{"formula": "SrPd", "sg": "Cmcm", "xc": "r2SCAN", "smallest principal value of the phonon-limited resistivity tensor at 300 K [uOhm cm]": 20.53}
{"formula": "Heusler SnZrCo2", "sg": "Fm-3m", "xc": "PBEsol", "smallest principal value of the phonon-limited resistivity tensor at 300 K [uOhm cm]": 29.82, "mean spin polarisation of the phonon-limited current [%]": 100, "absolute value of the average spin polarisation of the phonon-limited current [%]": 100, "maximum current spin polarization in any direction (electron–phonon scattering only) [%]": 100}
{"formula": "ThNd5Sb6", "sg": "C2/m", "xc": "r2SCAN", "smallest principal value of the phonon-limited resistivity tensor at 300 K [uOhm cm]": 23.73}
{"formula": "La4As3Se", "sg": "Cmmm", "xc": "r2SCAN", "smallest principal value of the phonon-limited resistivity tensor at 300 K [uOhm cm]": 23.92}
{"formula": "GaCu2Ca2", "sg": "Immm", "xc": "r2SCAN", "smallest principal value of the phonon-limited resistivity tensor at 300 K [uOhm cm]": 11.24}
{"formula": "Fe4YDy", "sg": "F-43m", "xc": "PBEsol", "smallest principal value of the phonon-limited resistivity tensor at 300 K [uOhm cm]": 26.04, "mean spin polarisation of the phonon-limited current [%]": 3, "absolute value of the average spin polarisation of the phonon-limited current [%]": 3, "maximum current spin polarization in any direction (electron–phonon scattering only) [%]": 3}
{"formula": "GaTi2C MAX phase", "sg": "P63/mmc", "xc": "r2SCAN", "smallest principal value of the phonon-limited resistivity tensor at 300 K [uOhm cm]": 10.80}
{"formula": "PdLi2H2", "sg": "I4/mmm", "xc": "PBEsol", "smallest principal value of the phonon-limited resistivity tensor at 300 K [uOhm cm]": 7.29, "ratio of the resistivity along the least conductive direction to that along the most conductive": 12.43, "electron-phonon resistivity at 77 K in the Ziman approximation [uOhm cm]": 0.80, "phonon-limited temperature coefficient of resistivity α (300 K) [% per K]": 0.547, "Drude relaxation time at 300 K [fs]": 40.3, "Drude plasma frequency ωp from PBEsol [eV]": 3.40}
{"formula": "Pt8YP2", "sg": "C2/m", "xc": "PBEsol", "smallest principal value of the phonon-limited resistivity tensor at 300 K [uOhm cm]": 24.96, "ratio of the resistivity along the least conductive direction to that along the most conductive": 1.94, "electron-phonon resistivity at 77 K in the Ziman approximation [uOhm cm]": 6.24, "phonon-limited temperature coefficient of resistivity α (300 K) [% per K]": 0.351, "Drude relaxation time at 300 K [fs]": 12.0, "Drude plasma frequency ωp from PBEsol [eV]": 3.61}
{"formula": "NbZr2Si2", "sg": "P4/mbm", "case": "spin-orbit: if heavy", "xc": "r2SCAN", "smallest principal value of the phonon-limited resistivity tensor at 300 K [uOhm cm]": 13.88, "ratio of the resistivity along the least conductive direction to that along the most conductive": 1.14, "ρph(77 K) from Ziman's formula (r2SCAN, with any SOC correction) [uOhm cm]": 1.55, "relative increase in electron-phonon resistivity with temperature at 300 K in r²SCAN (spin-orbit correction included, if any) [% per K]": 0.390, "Drude relaxation time at 300 K (r2SCAN, with any spin-orbit correction) [fs]": 25.3, "ωp (r2SCAN + SOC correction, if any) [eV]": 3.66}
{"formula": "ZrScGe4", "sg": "Pmmn", "case": "spin-orbit: if heavy", "xc": "r2SCAN", "smallest principal value of the phonon-limited resistivity tensor at 300 K [uOhm cm]": 18.09, "ratio of the resistivity along the least conductive direction to that along the most conductive": 3.45, "ρph(77 K) from Ziman's formula (r2SCAN, with any SOC correction) [uOhm cm]": 3.46, "relative increase in electron-phonon resistivity with temperature at 300 K in r²SCAN (spin-orbit correction included, if any) [% per K]": 0.368, "Drude relaxation time at 300 K (r2SCAN, with any spin-orbit correction) [fs]": 11.6, "ωp (r2SCAN + SOC correction, if any) [eV]": 4.11}
{"formula": "Pd7Se4", "sg": "P21212", "xc": "r2SCAN", "smallest principal value of the phonon-limited resistivity tensor at 300 K [uOhm cm]": 70.64}
{"formula": "Pd5Hf", "sg": "Cmmm", "xc": "PBEsol", "smallest principal value of the phonon-limited resistivity tensor at 300 K [uOhm cm]": 6.20, "ratio of the resistivity along the least conductive direction to that along the most conductive": 1.43, "electron-phonon resistivity at 77 K in the Ziman approximation [uOhm cm]": 1.13, "phonon-limited temperature coefficient of resistivity α (300 K) [% per K]": 0.358, "Drude relaxation time at 300 K [fs]": 39.8, "Drude plasma frequency ωp from PBEsol [eV]": 4.20}
{"formula": "BiPd5Se2", "sg": "I4/mmm", "xc": "r2SCAN", "smallest principal value of the phonon-limited resistivity tensor at 300 K [uOhm cm]": 29.34}
{"formula": "CeMg2Si2-type Pd2BaAs2", "xc": "PBEsol", "smallest principal value of the phonon-limited resistivity tensor at 300 K [uOhm cm]": 32.51, "ratio of the resistivity along the least conductive direction to that along the most conductive": 2.02, "electron-phonon resistivity at 77 K in the Ziman approximation [uOhm cm]": 8.06, "phonon-limited temperature coefficient of resistivity α (300 K) [% per K]": 0.346, "Drude relaxation time at 300 K [fs]": 7.3, "Drude plasma frequency ωp from PBEsol [eV]": 4.15}
{"formula": "Hf2O", "sg": "P-31m", "xc": "r2SCAN", "smallest principal value of the phonon-limited resistivity tensor at 300 K [uOhm cm]": 21.69}